First-principles data

| Crystal | Theory | Remark | Schottky barrier Φ<sub>n</sub> [eV] | Schottky barrier Φ<sub>p</sub> [eV] |
|---|---|---|---|---|
| face-centered cubic Rh (100)/α-B<sub>6</sub>O (01-12) contact, fit 2 | r²SCAN+rVV10 with HSE06 band edges | this method failed a lab check: a barrier's change between two metals on one substrate | 1.62 | 1.18 |